With PET-OMat-S (machine-learned potential), we obtain for SrBaZr2O6 (P4/mmm) a relative energy E_rel (reference: Amm2 ordering) of 2.126 meV/atom.